At the DFT-r2SCAN level, BiCs₂F₆Rb (Fm3̄m) shows a theoretical smallest valence-to-conduction band separation at the same k-point of 5.44 eV.
At the DFT-r2SCAN level, ErO₈RbS₂ (R32) shows a formation enthalpy of -2.2 eV atom⁻¹.
According to DFT-r2SCAN, Ge₃LaMn (P6₃/mmc) has a V/N of 20 Å³ per atom.
In the lab, MnS2 (pyrite, Pa-3) shows an ordered moment of 5 μB (for Mn). At the DFT-PBE level, MnS₂ (P4̄m2) shows a largest site-resolved magnetic moment of 1.33 μB, a magnetic polarization J of 0.00 T, an absolute value of the spin polarization at EF of 0.0 % and a FM stabilisation energy against the most favourable competing order of -77.1 meV per magnetic atom.